{"compound": "COS adsorbed on the α-cristobalite SiO₂ (101) surface (4.9 single silanols nm⁻²)", "system": "0.61 intact molecules per nm²", "method": "r2SCAN+rVV10", "shortest O-H···O hydrogen bond length, from surface H to acceptor O [Å]": 2.00, "largest adsorption-induced change in C-O bond length [Å]": 0.007, "largest adsorption-induced change in S-C bond length [Å]": -0.007}
{"compound": "reaction CCCC* → CCC* + C* on the Si-terminated tetragonal MoSi₂(112) surface", "method": "rev-vdW-DF2", "remark": "not checked against measurements; the surface itself rearranges", "energy change of the surface reaction, each species adsorbed on its own [eV]": 0.42}
{"compound": "a-In-Zn-O (In:Zn = 1:5) containing an H_i defect", "system": "150-atom supercell, sample 2", "method": "HSE06 + transition-state theory with r2SCAN prefactors", "remark": "a learned potential made the glass; the activation energy is too high, to judge by measurements", "activation energy for defect diffusion (charge +1, 100–400 °C) [eV]": 1.24, "log10 of the diffusion prefactor in cm²/s (charge +1, 100 to 400 °C)": -1.3}
{"compound": "amorphous InGaZnO4 of low density (5.24 g/cm³)", "system": "O atom (bonded to 1 In, 1 Ga and 1 Zn; 2.71 Å from the defect) at an O vacancy holding one H (charge +1; as H on metal; the missing O was bonded to 2 In, 1 Ga and 1 Zn; nearest metals Ga at 1.8 Å, Zn at 2.0 Å, In at 2.5 Å, In at 3.1 Å and In at 3.7 Å)", "method": "LAK on r2SCAN geometries", "remark": "such values missed their lab check; a learned potential made the glass", "C_Q(¹⁷O) [MHz]": 4.80}
{"compound": "aqueous cleavage of the Si-Si bond of Si(AsH2)(SiH3)(OH)-SiH3 (a cluster model of silicon with arsenic) by F⁻", "system": "microsolvated by 3 extra waters, 1 mol/L etchant, associative route", "method": "LC-ωPBE-D3(BJ)/SMD//B3LYP-D4", "remark": "this method missed its lab check; the change with temperature is unreliable", "common logarithm of the transition-state theory (TST) rate per bond per second in 1 molar etchant at 80 °C": -2.2}
{"compound": "gaseous (1,3-cyclohexadiene)(methylcyclopentadienyl)iridium (Ir(MeCp)(chd))", "system": "C atom (bonded to H, 2 C and Ir; C-C 1.44 to 1.52 Å, C-Ir 2.13 Å; one of 2 alike), isolated molecule", "method": "r2SCAN ΔSCF on r2SCAN+rVV10 geometries", "remark": "its lab check passed, but lacked some of these elements", "C 1s ionization potential (IP, relative to vacuum, aligned to one experimental line) [eV]": 289.46, "C 1s binding energy shift relative to C bonded to 4 H in gas-phase CH₄ [eV]": -1.38, "C 1s initial-state shift vs. C bound to 4 H in CH₄(g) [eV]": 0.51, "final-state term of ΔBE(C 1s) vs. gas-phase CH₄ (reference C bonded to 4 H) [eV]": -1.89}
{"compound": "RuO4 adsorbed on bare monoclinic WO3(001)", "system": "coverage 0.92 per nm², intact", "method": "r2SCAN+rVV10", "Bader charge on the adsorbate (net, positive for electron loss) [e]": 0.01, "vacuum-level change caused by the adsorbate [eV]": -0.42}
{"compound": "cubic Y₂O₃", "space_group": "No. 206", "system": "point defect Al_Y, 8a site, CN = 6 (O), d_avg = 2.28 Å", "method": "r2SCAN with HSE06 band edges", "remark": "a further charge may be stable", "highest stable charge state [e]": 3, "lowest stable charge state [e]": 0.00}